{"formula": "vacancy-compensated HfO₂:Y (space group Pca21, 12.5 at.% Y on a cation basis, 3.12% of O sites empty, dopants filling neighboring cation planes ⊥ c in turn)", "case": "Hf₂₈Y₄O₆₂ cell at zero stress, most favorable ferroelectric switching path found without constraints in 32 formula units", "xc": "LDA", "remark": "not checked against measurements; a more distorted form of the stress-free polar phase is lower", "ferroelectric switching energy barrier [meV per formula unit]": 15.4}
{"formula": "NiCl₂ (101̄4) with one NiCl₂ unit added", "case": "reaction Ni* + 2 Cl* + 2 THF(g) → NiCl2(THF)2(g) at the added Ni atom (originally bonded to 4 Cl), 1.44 nm^2 surface supercell", "xc": "HSE06-D3(BJ)//r2SCAN+rVV10", "remark": "not checked against measurements", "overall ΔE per removed atom [eV]": -0.39}
{"formula": "4H-SiC", "sg": "P6₃mc, no. 186", "case": "complex of a vanadium-on-silicon substitution and a hydrogen interstitial defect, 4H polytype, charge 0, spin 1, on the quasi-cubic site of Si, about Cs symmetry, nucleus: Si with 4 C at 1.84 to 1.90 Å, 3.15 Å from the atom with the most spin, mean of 2 alike", "xc": "DD-PBE0 on HSE06 geometries", "N↑ − N↓ in the atom's Voronoi cell [electrons]": 0.006}
{"formula": "Hf₀.₇₅Zr₀.₂₅O₂:La (Pca2₁, 12.5% cation-site substitution, 3.12% of O sites vacant for charge balance)", "case": "zero stress, single Hf₂₁Zr₇La₄O₆₂ SQS cell, homogeneous polarization switching with polar and spacer layers interchanged", "xc": "r2SCAN", "remark": "not checked against measurements", "ferroelectric switching energy barrier [meV per formula unit]": 88.4, "energy of the switched state referenced to the as-built state, dopants staying on the same sites [meV per formula unit]": 80.9, "half of the polarisation reversal 2P_s along the c-axis [μC cm⁻²]": 38.4}
{"formula": "hydroxylated anatase TiO2(001), with 4.7 terminal OH per nm²", "case": "C atom (bonded to N and 2 C; C-N 1.37 Å, C-C 1.40 to 1.41 Å) of intact adsorbed benzotriazole, coverage 0.78 per nm²", "xc": "PBEsol ΔSCF on r2SCAN+rVV10 geometries", "remark": "its lab check passed, but had no case like this; the real surface's full reconstruction is left out", "binding energy Eb of the carbon 1s level with respect to the vacuum level of the surface without adsorbates (calibrated to one measured line) [eV]": 291.28}
{"formula": "bare W(110)", "case": "C atom (bonded to 2 H and 2 C) of intact adsorbed butanal, coverage 0.88 per nm²", "xc": "r2SCAN+rVV10", "d_min(C–H) [Å]": 1.09, "longest C–H bond length [Å]": 1.10, "shortest C-C bond distance [Å]": 1.52, "longest C-C bond distance [Å]": 1.53, "z − z(top heavy atom of the adsorbate-free surface) [Å]": 3.6}
{"formula": "zinc-blende GeSi", "case": "cobalt-on-silicon substitution, ordered host, defect in charge state 0, spin 2S = 1", "xc": "r2SCAN", "remark": "rough, as its electronic state depends on the k-points", "on-site spring constant k_min of cobalt in the most compliant direction [eV/Å²]": 10.9, "on-site IFC of Co (intermediate axis) [eV/Å²]": 10.9, "on-site spring constant k_max of cobalt in the direction of greatest stiffness [eV/Å²]": 13.1}
{"formula": "aqueous reaction Si(NHSiH₃)₂(OH)-NHSiH₃ + H₃PO₄ + H₃O⁺ (Si–N cleavage, silicon nitride cluster model)", "case": "associative reaction path, 1 M etchant as a preformed complex, 3 added explicit waters", "xc": "r2SCAN-D4/SMD//B3LYP-D4", "remark": "this method missed its lab check", "ΔG(TS3, Si–N cleavage) vs. separated reactants at 25 °C [kJ mol⁻¹]": 13.1, "Gibbs free energy of the product complex relative to the separated reactants at 25 °C [kJ mol⁻¹]": -31.6}
{"formula": "alpha-Al₂O₃", "sg": "R3̄c, no. 167", "case": "aluminum interstitial, spin magnetic moments of 0 and 1 μB in charge states +3 and +2, respectively", "xc": "DD-r2SCAN + one-dimensional multiphonon theory with HSE06 coupling", "remark": "one charge is never the lowest (negative U); from an extrapolated curve; other routes probably dominate; near or past the s-wave limit, so it only shows fast capture; such values missed their lab check badly, and real capture can be far faster", "direct multiphonon-emission cross section for conduction-band electron capture at 300 K, q = +3 [cm²]": 4.2e-13}
{"formula": "ferroelectric orthorhombic (Pca2_1) Hf₀.₅Zr₀.₅O₂(111) sandwiched between short-circuited Pt(111) electrodes", "case": "6 cation planes thick, ordered alloy, fcc Pt strained to fit the film, abrupt single-domain model, polarization counted from cubic fluorite, with 1/2 N added for each outermost cation at its top interface, at the bottom electrode", "xc": "PBEsol on r2SCAN+rVV10 geometries", "remark": "the same calculation in r2SCAN+rVV10 missed its lab check; an electrode reconstructed; includes any change in the interface's bonding", "n-type Schottky barrier for P away from the electrode relative to P toward it [eV]": -0.02}
{"formula": "dissociation of adsorbed CH₃OH into adsorbed CH₃O and H on Ru(101̄5) with 1.8 preadsorbed ethylbenzene molecules per nm²", "case": "1.69 nm² cell, PhEt: ethylbenzene", "xc": "optB88-vdW//rev-vdW-DF2", "remark": "not checked against measurements", "reaction energy for separately adsorbed reactants and products [eV]": -1.08}
{"formula": "zinc-blende GaAs", "case": "platinum-on-gallium substitution, q = +1, S = 1, approx. Cs point group", "xc": "r2SCAN on HSE06 geometries", "remark": "the ground state is unsure; sensitive to the k-mesh", "sum of As atomic spin populations [electrons]": 1.09, "sum of Ga atomic spin populations [electrons]": 0.33, "sum of Pt atomic spin populations [electrons]": 0.59}
{"formula": "monoclinic Ga₂O₃", "case": "sodium-on-gallium substitution, Ga site, CN = 6 (O), d_avg = 2.00 Å, M = 0 μB (q = 0), 1 μB (q = -1)", "xc": "r2SCAN", "remark": "the spin is unsure; from an extrapolated curve; such values missed their lab check", "reorganisation energy λ for q = 0, starting at the q = -1 equilibrium geometry [eV]": 0.51, "reorganisation energy λ for q = -1, starting at the q = 0 equilibrium geometry [eV]": 4.05}
{"formula": "reaction Co(CH₂CHCH₂)(CO)₃* → Co(CH₂CHCH)(CO)₃* + H* on Si-terminated CoSi₂(111) precovered with 8.1 H per nm²", "case": "cell cross-section 1.49 nm^2", "xc": "r2SCAN+rVV10//rev-vdW-DF2", "remark": "the same calculation in rev-vdW-DF2 missed its lab check on clean surfaces' barriers; the layer has a lower arrangement that the search missed; the barrier may be far too high, as the path may not begin at the reactant's lowest pose", "activation energy from the adsorbed reactant [eV]": 0.74}
{"formula": "an O vacancy near the interface of SiO2 on relaxed Si0.25Ge0.75(001)", "case": "5.6 Å into the amorphous SiO2 from interface 2, at a site bonded to 2 Si, Fermi level at the VBM of Si0.25Ge0.75, against O2 molecules", "xc": "r2SCAN", "remark": "one site in one model; not checked against measurements", "E_f (q = 0) [eV]": 5.71}
{"formula": "shorted MIM capacitor with a monoclinic (P21/c) HfO₂(001) dielectric and Pt(110) electrodes", "case": "8 cation planes thick, clamped to the polar phase's lattice, twofold axis a along the polar phase's long axis, fcc Pt strained to fit the film, abrupt single-domain model, at the narrower of its two interfaces", "xc": "r2SCAN+rVV10", "remark": "not checked against measurements; the electrode is strained by up to 6.2%; an electrode reconstructed", "interface distance d from the film's terminal cations to the electrode's first atomic layer [Å]": 2.65, "interface-plane rumpling on the electrode side [Å]": 1.39, "areal Bader charge density of the nearer half of the electrode [e/nm²]": -0.50, "average Bader charge per O atom in the film's outermost O layer [e]": -1.16, "Δz_max of the film's O beyond its outermost cations [Å]": 1.30}